Computed values

Compound & Symmetry & System & measured & Theory & Remark & Result \\
\hline
AgRbO & I4/mmm & -1.5% biaxial strain in the (100) plane, other dimensions held & - & WC & - & mean electron mass 0.51 m_e \\
Na6PBi & P-6m2 & +0.75% biaxial strain in the (0001) plane & - & PET-OMAD-S (machine-learned potential) & - & lowest optical phonon at the zone centre (negative if imaginary) 54.58 cm⁻¹ \\
ZnCaO2 & P-4m2 & -0.75% biaxial strain in the (001) plane & - & MACE-MPA-0+D3(BJ) (machine-learned potential) & - & energy relative to the unstrained cell 0.470 meV/atom; mean in-plane stress, positive in tension -0.792 GPa \\
CuCo3 & C2/m & - & - & PBEsol & - & density of states within about 0.2 eV of the Fermi level 1.051 states/eV per atom; mean Fermi velocity 2.735 10⁵ m/s; spin polarisation near the Fermi level -69.16 %; largest spin moment on one atom 1.656 μB \\
3C-SiC & - & - & Poisson's ratio = 0.2 (chemical vapour deposited), Vickers hardness = 26 GPa (β), longitudinal speed of sound = 11.2 km/s (cubic), Debye temperature = 1200 K (3C); SiC (phase not stated): transverse speed of sound = 7700 m/s, or 7.7 km/s (ceramic, hot-pressed) & LAK & - & Poisson's ratio (Hill average) 0.137; Vickers hardness (empirical estimate) 31.82 GPa; longitudinal speed of sound in a polycrystal 12.51 km/s; transverse speed of sound in a polycrystal 8.117 km/s; elastic Debye temperature 1214 K \\
NiCo2Fe & Cmmm & - & - & PBE & - & calculated band gap 0.0 eV \\
ScInN2 & P3m1 & +2% uniaxial strain along [1-100] & - & MACE-MPA-0+D3(BJ) (machine-learned potential) & - & energy relative to the unstrained cell 2.262 meV/atom; uniaxial stress, positive in tension 2.470 GPa \\
K2PbAs2 & Ibam & - & - & PBE & - & lowest optical phonon at the zone centre (negative if imaginary) 26.17 cm⁻¹ \\
Sc2Se2Te & I-4m2 & - & - & LDA & - & volume 27 Å³/atom \\
GaGe2SbS5 & - & sheet & - & RPBE & - & mean electron mass 0.63 m_e \\
Al3LaC3 & P63/mmc & at 3 GPa & - & rev-vdW-DF2 & - & density of states within about 0.4 eV of the Fermi level 0.178 states/eV per atom \\
Hf3ZrN4 & Cmmm & +1.5% biaxial strain in the (001) plane & - & MACE-MPA-0 (machine-learned potential) & - & energy relative to the unstrained cell 7.157 meV/atom; mean in-plane stress, positive in tension 6.319 GPa \\
Pb2NCl & R-3m & - & - & r2SCAN & - & calculated band gap 0.0 eV \\
B20 NiSi & P213 & - & - & WC & - & density of states within about 0.2 eV of the Fermi level 0.347 states/eV per atom \\
ZnHgSSe & Pmm2 & - & - & GW (G0W0 from PBE) & - & calculated smallest direct gap 0.704 eV \\
InAlN2 & P3m1 & - & Al0.5In0.5N (alloy, wurtzite, P63mc): optical gap = 2.56 eV (film, sputtered on sapphire, degenerate n-type 10^20-10^21 cm-3, Burstein-Moss shifted) & PBE & - & calculated smallest direct gap 0.890 eV \\
Ni3Y2SbCl & R3m & - & - & MS2 & doubtful: it includes the strain energy of another functional's geometry & energy of formation -0.5 eV/atom \\
ScLaMgO4 & I4mm & - & - & HSE06 & - & calculated band gap 4.2 eV \\
Al7P3As4 & C2 & - & - & PBE & doubtful & mean electron mass 0.32 m_e \\
SnGeO2 & P4/nmm & -0.8% biaxial strain in the (001) plane & - & LDA (VWN) & - & calculated smallest direct gap 1.951 eV \\
SiGe & Pmma & -1.2% biaxial strain in the (100) plane & - & PET-MAD-S 1.6 (machine-learned potential) & - & lowest optical phonon at the zone centre (negative if imaginary) 109.2 cm⁻¹ \\
Hf2PbBa3O9 & P4/mmm & - & - & r2SCAN & - & elastic constant C13 82.06 GPa; elastic constant C33 295.5 GPa; elastic constant C44 86.36 GPa \\
LaB6 & Pm-3m & - & - & r2SCAN & - & lowest optical phonon at the zone centre (negative if imaginary) 192.7 cm⁻¹ \\
FeCrBr6 & - & freestanding sheet, -0.8% biaxial strain in its plane & - & revPBE & not the ground state & electron affinity 5.9 eV \\
SnMgN2 & I-42d & - & - & PBEsol & - & elastic constant C13 111.6 GPa; elastic constant C33 173.1 GPa; elastic constant C44 95.91 GPa; Poisson's ratio (Hill average) 0.301; longitudinal speed of sound in a polycrystal 6.390 km/s; transverse speed of sound in a polycrystal 3.412 km/s \\
Au2Sc & I4/mmm & - & - & PBE & - & volume 19 Å³/atom \\
tetragonal Mn2Sb & P4/nmm & +3% uniaxial strain along [001], other dimensions held & unstrained Mn2Sb (P4/nmm): saturation moment per atom = 0.624 μB & r2SCAN & - & net moment 0.0 μB/atom \\
wurtzite MgTe & - & - & - & r²SCAN+SOC & - & mean electron mass 0.19 m_e \\
Zn3S2Se & Cm & -2.4% uniaxial strain along [100], other dimensions held & - & HSE06@PBE & - & calculated band gap 3.0 eV \\
NiZnTe2 & R3m & - & - & LDA & - & volume 24 Å³/atom \\
Hg4SSe2Te & Cm & - & - & PBEsol & - & volume 29 Å³/atom \\
AuCuGe2 & Pmn21 & - & - & PBE & - & density of states within about 0.2 eV of the Fermi level 0.356 states/eV per atom \\